Calculated properties

With PBEsol on HSE06 geometries, we obtain for the C_O–Ca_Al complex in alpha-Al2O3 (space group R-3c, #167) (charge 0, spin 1/2, about C1 symmetry, nucleus: O with 1 C at 1.51 Å and 3 Al at 1.86 to 2.20 Å, 1.51 Å from the atom with the most spin) (remark: this charge is never the stable one) an isotropic ¹⁷O HFCC of -2.43 MHz, a ¹⁷O dipolar hyperfine coupling T (A∥ = a_iso + 2T) of -10.5 MHz, a quadrupolar coupling constant χ of oxygen-17 of -8.58 MHz and a ∫(ρ↑ − ρ↓) dV over the atom's Voronoi cell of 0.056 electrons.
With PBEsol on HSE06 geometries, we obtain for F on O's site next to Zr on Y's site in cubic Y2O3 (space group Ia-3) (charge +1, spin 1/2, on the Y site with 6 O at a mean 2.28 Å, about C1 symmetry, nucleus: O with 1 Zr at 2.06 Å and 3 Y at 2.27 to 2.33 Å, 2.06 Å from the atom with the most spin) an isotropic ¹⁷O HFCC of -10.1 MHz, a ¹⁷O dipolar hyperfine coupling T (A∥ = a_iso + 2T) of -5.43 MHz, a quadrupolar coupling constant χ of oxygen-17 of 1.07 MHz and a ∫(ρ↑ − ρ↓) dV over the atom's Voronoi cell of 0.069 electrons.
Calculations on the Hf_Si–Cu_i complex in low quartz (SiO2) (charge +2, spin 1/2, about C1 symmetry, nucleus: O with 1 Si at 1.65 Å, 1 Hf at 2.00 Å and 1 Cu at 2.08 Å, 2.08 Å from the atom with the most spin) with DD-PBE0 on HSE06 geometries yield an isotropic ¹⁷O HFCC of -31.0 MHz, a ¹⁷O dipolar hyperfine coupling T (A∥ = a_iso + 2T) of -7.84 MHz, a quadrupolar coupling constant χ of oxygen-17 of 3.47 MHz and a ∫(ρ↑ − ρ↓) dV over the atom's Voronoi cell of 0.038 electrons.
Calculations on Ag on Ti's site in tetragonal SrTiO3 (space group I4/mcm) (charge -1, spin 1, about C1 symmetry, nucleus: O with 2 Ti at 1.93 to 1.98 Å and 2 Sr at 2.61 to 2.67 Å, 5.85 Å from the atom with the most spin, mean of 2 alike) with PBEsol on HSE06 geometries (remark: some of the distortion may be the host's own) yield an isotropic ¹⁷O HFCC of -3.14 MHz, a ¹⁷O dipolar hyperfine coupling T (A∥ = a_iso + 2T) of -1.27 MHz, a quadrupolar coupling constant χ of oxygen-17 of -0.64 MHz and a ∫(ρ↑ − ρ↓) dV over the atom's Voronoi cell of 0.016 electrons.
With PBEsol on HSE06 geometries, we obtain for the Y_Hf–Cu_i complex in monoclinic HfO2 (charge +1, spin 1/2, about C1 symmetry, nucleus: O with 1 Cu at 1.91 Å, 2 Hf at 2.10 to 2.18 Å and 1 Y at 2.26 Å, 1.91 Å from the atom with the most spin) an isotropic ¹⁷O HFCC of -33.4 MHz, a ¹⁷O dipolar hyperfine coupling T (A∥ = a_iso + 2T) of -18.6 MHz, a quadrupolar coupling constant χ of oxygen-17 of -4.19 MHz and a ∫(ρ↑ − ρ↓) dV over the atom's Voronoi cell of 0.113 electrons.
Calculations on the Ga_Ti–V_O complex in rutile TiO2 (charge +2, spin 1/2, about C1 symmetry, nucleus: O with 3 Ti at 1.90 to 2.01 Å, 2.77 Å from the atom with the most spin, mean of 2 alike) with r²SCAN on HSE06 geometries (remark: in a test radical the isotropic part was over 25% off the all-electron value) yield an isotropic ¹⁷O HFCC of -6.50 MHz and a ¹⁷O dipolar hyperfine coupling T (A∥ = a_iso + 2T) of -4.98 MHz.
Calculations on the Al_Zr–Ga_Zr complex in monoclinic ZrO2 (space group P2_1/c, #14) (charge -1, spin 1/2, about C1 symmetry, nucleus: O with 1 Ga at 1.91 Å and 2 Zr at 2.13 to 2.19 Å, 2.56 Å from the atom with the most spin) with DFT-HSE06 (remark: this charge is never the stable one) yield an isotropic ¹⁷O HFCC of -16.5 MHz, a ¹⁷O dipolar hyperfine coupling T (A∥ = a_iso + 2T) of -12.6 MHz, a quadrupolar coupling constant χ of oxygen-17 of -4.17 MHz, a nuclear quadrupole coupling asymmetry η of 0.54, a ∫(ρ↑ − ρ↓) dV over the atom's Voronoi cell of 0.070 electrons and a s-orbital spin population in the atom's PAW sphere of 0.003 electrons.
Calculations on Y on Zr's site next to Y on Zr's site in ZrSiO4 (space group I41/amd) (charge -1, spin 1/2, about Cs symmetry, nucleus: O with 1 Si at 1.62 Å, 1 Zr at 2.11 Å and 1 Y at 2.39 Å, 2.85 Å from the atom with the most spin, mean of 2 alike) with r²SCAN on HSE06 geometries (remark: in a test radical the isotropic part was over 25% off the all-electron value) yield an isotropic ¹⁷O HFCC of -5.52 MHz and a ¹⁷O dipolar hyperfine coupling T (A∥ = a_iso + 2T) of -7.28 MHz.
Calculations on the Al_Si–Ti_Hf complex in zircon-type HfSiO4 (charge +2, spin 3/2, about C1 symmetry, nucleus: O with 1 Al at 1.79 Å and 1 Ti at 1.97 Å, 2.81 Å from the atom with the most spin) with PBEsol on HSE06 geometries yield an isotropic ¹⁷O HFCC of -16.8 MHz, a ¹⁷O dipolar hyperfine coupling T (A∥ = a_iso + 2T) of -24.2 MHz, a quadrupolar coupling constant χ of oxygen-17 of -6.63 MHz and a ∫(ρ↑ − ρ↓) dV over the atom's Voronoi cell of 0.628 electrons.
Calculations on the As_Ge–As_Ge complex in argutite (GeO2) (charge +1, spin 1/2, about C2v symmetry, nucleus: O with 1 As at 1.88 Å and 2 Ge at 1.88 to 1.93 Å, 1.88 Å from the atom with the most spin, mean of 2 alike) with DD-PBE0 on HSE06 geometries (remark: this charge is never the stable one) yield an isotropic ¹⁷O HFCC of -86.6 MHz, a ¹⁷O dipolar hyperfine coupling T (A∥ = a_iso + 2T) of -14.2 MHz, a quadrupolar coupling constant χ of oxygen-17 of 8.43 MHz and a ∫(ρ↑ − ρ↓) dV over the atom's Voronoi cell of 0.085 electrons.
Calculations on the Al_Zr–Y_Hf complex in ordered Hf0.5Zr0.5O2 (space group Pc, #7) (polar orthorhombic phase, Hf and Zr in alternate (001) planes, charge -1, spin 1/2, about C1 symmetry, nucleus: O with 1 Al at 2.00 Å, 1 Zr at 2.06 Å and 1 Hf at 2.17 Å, 2.47 Å from the atom with the most spin) with DD-PBE0 on HSE06 geometries (remark: this charge is never the stable one) yield an isotropic ¹⁷O HFCC of -21.8 MHz, a ¹⁷O dipolar hyperfine coupling T (A∥ = a_iso + 2T) of -18.1 MHz, a quadrupolar coupling constant χ of oxygen-17 of -1.48 MHz and a ∫(ρ↑ − ρ↓) dV over the atom's Voronoi cell of 0.106 electrons.
Calculations on the Be_Ga–Li_Ga complex in monoclinic Ga2O3 (charge 0, spin 1/2, on the Ga site with 4 O at a mean 1.84 Å and the Ga site with 4 O at a mean 1.84 Å, about C1 symmetry, nucleus: O with 2 Ga at 1.87 to 1.96 Å and 1 Li at 1.93 Å, with the most spin) with DD-PBE0 on HSE06 geometries yield an isotropic ¹⁷O HFCC of -78.1 MHz, a ¹⁷O dipolar hyperfine coupling T (A∥ = a_iso + 2T) of -105 MHz, a quadrupolar coupling constant χ of oxygen-17 of -9.20 MHz and a ∫(ρ↑ − ρ↓) dV over the atom's Voronoi cell of 0.664 electrons.
With DFT-HSE06, we obtain for Na on Mg's site next to a vacancy of Mg in MgO (space group Fm-3m) (charge 0, spin 3/2, about Cs symmetry, nucleus: O with 5 Mg at 2.04 to 2.08 Å, 3.05 Å from the atom with the most spin, mean of 2 alike) an isotropic ¹⁷O HFCC of -4.58 MHz, a ¹⁷O dipolar hyperfine coupling T (A∥ = a_iso + 2T) of -4.70 MHz, a quadrupolar coupling constant χ of oxygen-17 of -0.93 MHz, a nuclear quadrupole coupling asymmetry η of 0.85, a ∫(ρ↑ − ρ↓) dV over the atom's Voronoi cell of 0.111 electrons and a s-orbital spin population in the atom's PAW sphere of 0.003 electrons.
With DFT-HSE06, we obtain for the Ga_In–N_O complex in bixbyite In2O3 (charge 0, spin 1/2, on the In site with 6 O at a mean 2.19 Å, about C1 symmetry, nucleus: O with 3 In at 2.10 to 2.20 Å and 1 Ga at 2.25 Å, 2.69 Å from the atom with the most spin) an isotropic ¹⁷O HFCC of -24.4 MHz, a ¹⁷O dipolar hyperfine coupling T (A∥ = a_iso + 2T) of -12.6 MHz, a quadrupolar coupling constant χ of oxygen-17 of -2.52 MHz, a nuclear quadrupole coupling asymmetry η of 0.85, a ∫(ρ↑ − ρ↓) dV over the atom's Voronoi cell of 0.070 electrons and a s-orbital spin population in the atom's PAW sphere of 0.003 electrons.